DFT results

RuAl in Pm-3m, randomly placed F atoms on Ru sites, 6.1 per 100 lattice sites, or 12% of the Ru sites by DFT (PBEsol) (remark: many defects may have changed form on relaxing; not fully relaxed) -> density 7.34 g/cm³, volume change from the perfect crystal with as many sites (uncertain by 0.5 points or more) 1.2 %